{"formula": "amorphous In-Ga-O with In:Ga = 1:2", "case": "O atom (neighbours Ga at 1.82 Å (which has 4 O), In at 2.12 Å (6 O), In at 2.15 Å (6 O)), defect-free, quenched sample 6", "xc": "r2SCAN", "remark": "not checked against measurements; a learned potential made the glass", "initial-state O 1s binding-energy shift (relative to its element's mean in the defect-free film) [eV]": -0.61}